First-principles data

Q: What does DFT-HSE06 give for ScRhCuAl (F-43m, #216)?
A: The near-Fermi-level density of states (DOS, window half-width ≈ 0.4 eV) is 0.439 states/eV per atom.

Task: estimate the BEEF-vdW result for Ge-site Ga (Ga_Ge) (9-fold site) in ordered Ta5Ge2.5Si0.5 (I422, #97) (Ga doping level: 5%).
Answer: near-Fermi-level density of states (DOS, window half-width ≈ 0.4 eV) 0.380 states/eV per atom

Task: estimate the HSEsol result for In-site Sc (Sc_In) in fluorite-type PtIn2 (1 in every 16 substituted).
Answer: near-Fermi-level density of states (DOS, window half-width ≈ 0.4 eV) 0.368 states/eV per atom

Q: What does optPBE-vdW give for uranium trisilicide (Pm-3m, #221)?
A: The near-Fermi-level density of states (DOS, window half-width ≈ 0.4 eV) is 0.909 states/eV per atom.

Q: What does DFT-PBEsol give for C-site P (P_C) (next to 3 V and 3 Zr) in Zr3VIn2C2 (P3m1, #156) (1 in every 8 substituted)?
A: The near-Fermi-level density of states (DOS, window half-width ≈ 0.4 eV) is 0.487 states/eV per atom, the spin polarization near the Fermi level is -0.92 %, the net spin magnetisation per cell is 1.167 Bohr magnetons and the largest atomic spin magnetic moment is 0.518 Bohr magnetons.

Task: estimate the DFT-r2SCAN result for TbIrSi3 (I4mm, #107).
Answer: near-Fermi-level density of states (DOS, window half-width ≈ 0.4 eV) 0.628 states/eV per atom, spin polarization near the Fermi level -57.56 % and largest atomic spin magnetic moment 5.949 Bohr magnetons

Q: What does r2SCAN+rVV10 give for a neutral Nb antisite on the Sn site (Nb_Sn) in TiNbSn4 (I4/mcm, #140) (24-atom supercell)?
A: The near-Fermi-level density of states (DOS, window half-width ≈ 0.4 eV) is 0.563 states/eV per atom.

Q: What does DFT-PBEsol give for a neutral vacancy on the Pd sublattice (V_Pd) in palladium ditelluride (Pnma, #62) (24-atom supercell)?
A: The near-Fermi-level density of states (DOS, window half-width ≈ 0.4 eV) is 0.473 states/eV per atom.